Simulation summary

Q: What does revTPSS give for Ac2HfN2S2 [I4/mmm]?
A: The formation energy is -2.00 eV/atom.

Task: estimate the HSE06 result for MgCd3SeTe3 [Cm].
Answer: density 5.145 g/cm³, mean distance to the nearest neighbour 2.732 Å, lattice constant a 16.81 Å, lattice constant b 4.552 Å, lattice constant c 7.858 Å and β of the conventional cell 117.9 °

Task: estimate the r2SCAN result for WCoFe6 [Fmmm] (remark: doubtful: it includes the strain energy of another functional's geometry).
Answer: formation energy 0.37 eV/atom

Task: estimate the MS0 result for ScAgLi2 [Fm-3m].
Answer: formation energy -0.03 eV/atom

Task: estimate the PBEsol result for PdNi2 [C2/m].
Answer: density 10.40 g/cm³, mean distance to the nearest neighbour 2.468 Å, lattice constant a 8.180 Å, lattice constant b 3.597 Å, lattice constant c 5.154 Å and β of the conventional cell 109.5 °

Task: estimate the MACE-MPA-0 (machine-learned potential) result for Sc3Ti5N8 [R-3m] (+2% [1-100] uniaxial strain).
Answer: energy relative to the unstrained cell 4.911 meV/atom and uniaxial stress, positive in tension 7.583 GPa

Task: estimate the PBEsol+SOC result for CrCo2CuN [P4/mmm].
Answer: density of states within about 0.2 eV of the Fermi level 0.951 states/eV per atom, largest spin moment on one atom 1.686 μB and largest orbital moment on one atom, in size 0.014 μB

Task: estimate the optPBE-vdW result for MgCu2SiTe4 [Amm2] (remark: doubtful: it includes the strain energy of another functional's geometry).
Answer: formation energy -0.19 eV/atom

Q: What does PBEsol give for ordered Cs1.5Rb0.5Se [Ibam]?
A: The volume is 46.2 Å³/atom.

Task: estimate the MS1 result for Sc6In2CN [P4/mmm].
Answer: volume 18.5 Å³/atom

Q: What does r2SCAN give for Ta3TiMn8In4 [Pm-3m] (remark: doubtful)?
A: The magnetic moment is 1.38 μB/atom.

Task: estimate the PBEsol result for NiRhPdGa [F-43m].
Answer: density of states within about 0.2 eV of the Fermi level 1.146 states/eV per atom, mean Fermi velocity 1.722 10⁵ m/s, spin polarisation near the Fermi level -61.16 %, largest spin moment on one atom 0.541 μB, magnetocrystalline anisotropy (positive for an easy axis) 0.000 meV/atom and magnetocrystalline anisotropy per volume (positive for an easy axis) 0.000 MJ/m³